r²SCAN gives RbPHS3 in C2/m a mean Bader effective charge QB of Rb of 0.85 e, a mean Bader effective charge QB of P of 1.40 e, a mean Bader effective charge QB of H of 0.25 e and a mean Bader effective charge QB of S of -0.83 e.

r²SCAN gives intermetallic Ca3Y3Ni4 in Amm2 a mean Bader effective charge QB of Ca of 1.13 e, a mean Bader effective charge QB of Y of 1.19 e and a mean Bader effective charge QB of Ni of -1.74 e.

r²SCAN gives Cs3NaHg2H8 (cesium sodium mercury hydride) in P-3m1 a mean Bader effective charge QB of Cs of 0.80 e, a mean Bader effective charge QB of Na of 0.84 e, a mean Bader effective charge QB of Hg of 0.12 e and a mean Bader effective charge QB of H of -0.43 e.

r²SCAN gives intermetallic Mg5Rh2Pd in Pbam a mean Bader effective charge QB of Mg of 1.52 e, a mean Bader effective charge QB of Rh of -2.69 e and a mean Bader effective charge QB of Pd of -2.23 e.

r²SCAN predicts that AcPd4Cd in F-43m has a mean Bader effective charge QB of Ac of 1.70 e, a mean Bader effective charge QB of Pd of -0.48 e and a mean Bader effective charge QB of Cd of 0.21 e.

r²SCAN gives RhPdAuSn in F-43m a mean Bader effective charge QB of Rh of -0.30 e, a mean Bader effective charge QB of Pd of -0.23 e, a mean Bader effective charge QB of Au of -0.29 e and a mean Bader effective charge QB of Sn of 0.83 e.

r²SCAN gives intermetallic Y12Co6Sn in Im-3 a mean Bader effective charge QB of Y of 1.25 e, a mean Bader effective charge QB of Co of -1.87 e and a mean Bader effective charge QB of Sn of -2.41 e.

r²SCAN predicts that Y6Ag2C in P21/c has a mean Bader effective charge QB of Y of 1.37 e, a mean Bader effective charge QB of Ag of -2.60 e and a mean Bader effective charge QB of C of -2.44 e.

r²SCAN predicts that Fr2C2O4·H2O in C2/c has a mean Bader effective charge QB of Fr of 0.92 e, a mean Bader effective charge QB of H of 0.62 e, a mean Bader effective charge QB of C of 1.71 e and a mean Bader effective charge QB of O of -1.30 e.

r²SCAN gives Bi2WO6 (bismuth tungsten oxide) in Cmc21 a mean Bader effective charge QB of Bi of 2.00 e, a mean Bader effective charge QB of W of 3.10 e and a mean Bader effective charge QB of O of -1.18 e.

r²SCAN predicts that Zr3Ni12Ga in P4/mmm has a mean Bader effective charge QB of Zr of 1.57 e, a mean Bader effective charge QB of Ni of -0.43 e and a mean Bader effective charge QB of Ga of 0.43 e.

r²SCAN predicts that CsTlTiO3 (cesium thallium titanium oxide) in Cmcm has a mean Bader effective charge QB of Cs of 0.83 e, a mean Bader effective charge QB of Tl of 0.69 e, a mean Bader effective charge QB of Ti of 2.23 e and a mean Bader effective charge QB of O of -1.25 e.

r²SCAN predicts that intermetallic Ni5RuZn6 in Cmmm has a mean Bader effective charge QB of Ni of -0.21 e, a mean Bader effective charge QB of Ru of -0.49 e and a mean Bader effective charge QB of Zn of 0.25 e.

r²SCAN+rVV10 predicts that AgCd3Br8 (silver cadmium bromide) in C2/m has a mean Bader effective charge QB of Ag of 0.67 e, a mean Bader effective charge QB of Cd of 1.08 e and a mean Bader effective charge QB of Br of -0.49 e.

r²SCAN predicts that NiTa8C4S8 in R-3m has a mean Bader effective charge QB of Ni of 0.83 e, a mean Bader effective charge QB of Ta of 1.90 e, a mean Bader effective charge QB of C of -2.05 e and a mean Bader effective charge QB of S of -0.98 e.

r²SCAN+U+rVV10 predicts that Cs2KMn3Cl9 in R3m has a mean Bader effective charge QB of Cs of 0.88 e, a mean Bader effective charge QB of K of 0.91 e, a mean Bader effective charge QB of Mn of 1.44 e and a mean Bader effective charge QB of Cl of -0.78 e.

r²SCAN+rVV10 predicts that CsAg2TiCl8 in P-1 has a mean Bader effective charge QB of Cs of 0.89 e, a mean Bader effective charge QB of Ag of 0.74 e, a mean Bader effective charge QB of Ti of 2.11 e and a mean Bader effective charge QB of Cl of -0.56 e.

r²SCAN predicts that palmierite-type Ba3Nb2O8 has a mean Bader effective charge QB of Ba of 1.63 e, a mean Bader effective charge QB of Nb of 2.63 e and a mean Bader effective charge QB of O of -1.27 e.

r²SCAN gives Sr2Ir3AuSb4 (strontium iridium gold antimonide) in P-4m2 a mean Bader effective charge QB of Sr of 1.44 e, a mean Bader effective charge QB of Ir of -1.13 e, a mean Bader effective charge QB of Au of -0.66 e and a mean Bader effective charge QB of Sb of 0.30 e.

r²SCAN+U+rVV10 gives Cs2SrMnBr6 (cesium strontium manganese bromide) in P-3m1 a mean Bader effective charge QB of Cs of 0.87 e, a mean Bader effective charge QB of Sr of 1.55 e, a mean Bader effective charge QB of Mn of 1.33 e and a mean Bader effective charge QB of Br of -0.77 e.

r²SCAN gives orthorhombic EuF3 a mean Bader effective charge QB of Eu of 2.36 e and a mean Bader effective charge QB of F of -0.79 e.

r²SCAN gives Cu2Ta3S6 (copper tantalum sulfide) in Cmc21 a mean Bader effective charge QB of Cu of 0.55 e, a mean Bader effective charge QB of Ta of 1.68 e and a mean Bader effective charge QB of S of -1.02 e.

r²SCAN gives M'-YTaO4 in P2/c a mean Bader effective charge QB of Y of 2.30 e, a mean Bader effective charge QB of Ta of 2.98 e and a mean Bader effective charge QB of O of -1.32 e.

r²SCAN gives La2Ni4PdP3 in P-4m2 a mean Bader effective charge QB of La of 1.57 e, a mean Bader effective charge QB of Ni of -0.05 e, a mean Bader effective charge QB of Pd of -0.46 e and a mean Bader effective charge QB of P of -0.83 e.

r²SCAN predicts that La2Nb2O5Se2 in I4/mmm has a mean Bader effective charge QB of La of 1.95 e, a mean Bader effective charge QB of Nb of 2.44 e, a mean Bader effective charge QB of O of -1.27 e and a mean Bader effective charge QB of Se of -1.22 e.

r²SCAN+rVV10 predicts that Rb3Na3CdI8 (rubidium sodium cadmium iodide) in R-3m has a mean Bader effective charge QB of Rb of 0.82 e, a mean Bader effective charge QB of Na of 0.87 e, a mean Bader effective charge QB of Cd of 0.93 e and a mean Bader effective charge QB of I of -0.75 e.

r²SCAN gives BaHg(SeO4)2 in R-3 a mean Bader effective charge QB of Ba of 1.70 e, a mean Bader effective charge QB of Hg of 1.28 e, a mean Bader effective charge QB of Se of 2.91 e and a mean Bader effective charge QB of O of -1.10 e.

r²SCAN predicts that ScTa4C4 (scandium tantalum carbide) in I4/m has a mean Bader effective charge QB of Sc of 1.57 e, a mean Bader effective charge QB of Ta of 1.64 e and a mean Bader effective charge QB of C of -2.03 e.

r²SCAN predicts that NbNiB2 (niobium nickel boride) in Pnma has a mean Bader effective charge QB of Nb of 1.52 e, a mean Bader effective charge QB of Ni of -0.17 e and a mean Bader effective charge QB of B of -0.68 e.

r²SCAN+rVV10 gives Bi4Se3S3 in Pmc21 a mean Bader effective charge QB of Bi of 1.24 e, a mean Bader effective charge QB of Se of -0.76 e and a mean Bader effective charge QB of S of -0.90 e.

r²SCAN gives Ca2RhPt3As4 (calcium rhodium platinum arsenide) in P-4m2 a mean Bader effective charge QB of Ca of 1.47 e, a mean Bader effective charge QB of Rh of -0.32 e, a mean Bader effective charge QB of Pt of -0.80 e and a mean Bader effective charge QB of As of -0.06 e.

r²SCAN+rVV10 gives C10H9ClO2 in P-1 a mean Bader effective charge QB of C of 0.15 e, a mean Bader effective charge QB of H of 0.13 e, a mean Bader effective charge QB of O of -1.25 e and a mean Bader effective charge QB of Cl of -0.25 e.